First-principles data

Task: estimate the r2SCAN result for rhombohedral Fe$_{8}$MoHf$_{3}$ (R3m).
Answer: formation energy from the elements -0.14 eV/atom

Task: estimate the r2SCAN+rVV10 result for monoclinic C$_{8}$H$_{12}$N$_{2}$O$_{2}$ (P2$_{1}$/c).
Answer: energy above the convex hull 277 meV/atom, cohesive energy per atom 4.52 eV/atom and density 1.45 g cm⁻³

Q: What does r2SCAN give for hexagonal Bi$_{2}$CoSc$_{6}$ (P$\bar{6}$2m)?
A: The magnitude of the Bi quadrupole coupling constant is 17.6 MHz and the maximum bismuth nuclear quadrupole resonance (NQR) frequency is 2.94 MHz.

Q: What does r2SCAN give for rhombohedral AlZr$_{2}$N (R$\bar{3}$m)?
A: The minimum zirconium–nitrogen bond distance d$_{min}$ is 2.27 Å and the minimum zirconium–aluminum bond distance d$_{min}$ is 2.99 Å.

Task: estimate the r2SCAN result for tin-119 Mössbauer spectra of tetragonal SnIn$_{4}$Ag$_{15}$ (P4/mmm).
Answer: δ(Sn) relative to CaSnO$_{3}$ or SnO$_{2}$ 2.11 mm/s

Task: estimate the HSE06 result for monoclinic Ti$_{4}$Ca$_{4}$O$_{11}$ (Pm).
Answer: largest sphere-integrated Ti moment magnitude 0.27 μB

Q: What does r2SCAN give for tetragonal CrW$_{4}$Nb$_{3}$ (P4/mmm)?
A: The L* value is 82, the CIELAB a* (+ red, − green) is -1, the CIELAB b* is 5 and the C* value in CIELAB color space is 5.

Task: estimate the r2SCAN+rVV10 result for monoclinic TiZrTe$_{4}$ (C2/m).
Answer: main component V$_{zz}$ of the EFG tensor at Zr -4.70 ×10²¹ V/m², zirconium electric field gradient (EFG) asymmetry parameter 0.11, magnitude of the Zr quadrupole coupling constant 20.0 MHz, maximum zirconium nuclear quadrupole resonance (NQR) frequency 5.98 MHz, main component V$_{zz}$ of the EFG tensor at Ti -2.43 ×10²¹ V/m² and titanium electric field gradient (EFG) asymmetry parameter 0.09

Q: What does r2SCAN+rVV10 give for orthorhombic Bi$_{3}$ZrSr (Pbcm)?
A: The DOS at E$_{F}$ is 0.58 per eV per atom.

Q: What does r2SCAN give for orthorhombic Mg$_{10}$CaLi$_{2}$ (Fmmm)?
A: The volume-specific absorption cross-section σ$_{abs}$/V of a small sphere in H₂O (400–700 nm) is 12 μm²/μm³ and the volume-specific absorption cross-section σ$_{abs}$/V of a small sphere in H₂O (700–1350 nm) is 2.4 μm²/μm³.

Q: What does r2SCAN shifted to the HSE06 gap give for K4NpO2(SO4)2Cl (P2/c)?
A: The direct absorption onset at α = 1 μm⁻¹ is 6.31 eV, the calculated offset of the absorption onset above the band gap is 2.22 eV, the direct absorption onset at α = 10 μm⁻¹ is 7.27 eV, the linear absorption coefficient (direct transitions, 589 nm) is 0.00 per μm and the ideal PCE at 0.5 μm absorber thickness (direct transitions only) is 0.0 %.

Task: estimate the r2SCAN result for Ni4Pd5Cu (P4/mmm).
Answer: ε′(633 nm) -15 and ε$_{2}$ at 633 nm 18

Q: What does r2SCAN give for orthorhombic Cu$_{2}$Sr$_{3}$Ge$_{3}$ (Cmcm)?
A: The main component V$_{zz}$ of the EFG tensor at Cu is 7.15 ×10²¹ V/m², the copper electric field gradient (EFG) asymmetry parameter is 0.43, the magnitude of the Cu quadrupole coupling constant is 38.0 MHz and the maximum copper nuclear quadrupole resonance (NQR) frequency is 19.6 MHz.

Q: What does r2SCAN+U give for Na4CoO4 (P-1)?
A: The net magnetic moment μ is 0.00 μB per atom.

Task: estimate the r2SCAN+U result for triclinic UCs$_{2}$I$_{4}$Br$_{2}$ (P$\bar{1}$).
Answer: magnetisation μ$_{0M}$ 0.057 T

Task: estimate the r2SCAN result for layered antiperovskite Li$_{7}$O$_{2}$Br$_{3}$ (I4/mmm).
Answer: bulk modulus B 39 GPa

Task: estimate the r2SCAN result for orthorhombic Ag$_{2}$Mg$_{5}$Ca (Immm).
Answer: DOS at E$_{F}$ 0.44 per eV per atom

Q: What does r2SCAN give for Heusler SnNi$_{2}$Mg?
A: The optical reflectivity R at 450 nm is 46 %, the optical reflectivity R at 550 nm is 40 %, the optical reflectivity R at 633 nm is 38 % and the optical reflectivity R at 650 nm is 38 %.

Q: What does r2SCAN+rVV10 give for NpI2Br (C2/m)?
A: The Np-site μ$_{spin}$ magnitude (incl. SOC) is 3.63 μB and the net spin moment with SOC is 3.88 μB per formula unit.

Q: What does r2SCAN give for tetragonal Al$_{4}$GaIn$_{3}$Ba$_{2}$ (P$\bar{4}$m2)?
A: The barium 5d density of states at the Fermi energy per eV per barium atom is 0.18, the indium 5s density of states at the Fermi energy per eV per indium atom is 0.024, the indium 5p density of states at the Fermi energy per eV per indium atom is 0.18, the gallium 4s density of states at the Fermi energy per eV per gallium atom is 0.079, the gallium 4p density of states at the Fermi energy per eV per gallium atom is 0.20 and the aluminum 3p density of states at the Fermi energy per eV per aluminum atom is 0.16.

Task: estimate the r2SCAN result for tetragonal YbLa$_{2}$S$_{4}$ (I$\bar{4}$2d).
Answer: average volume per atom 23.2 Å³ per atom

Q: What does r2SCAN give for tetragonal Al$_{2}$Y$_{2}$Ge$_{2}$C (I4/mmm)?
A: The bulk modulus B is 96 GPa.

Q: What does r2SCAN give for cubic Co$_{24}$Mn$_{5}$ (I$\bar{4}$3m)?
A: The 3d-projected electron count per Mn site in the occupied bands is 5.7, the occupied Mn 3d band centre relative to E$_{F}$ is -2.52 eV, the 3d-projected electron count per Co site in the occupied bands is 7.8 and the occupied Co 3d band centre relative to E$_{F}$ is -2.95 eV.

Q: What does r2SCAN give for tetragonal AlMnPt$_{2}$ (P4/mmm)?
A: The d ln M/d ln V is 0.46 and the bulk modulus is 186 GPa.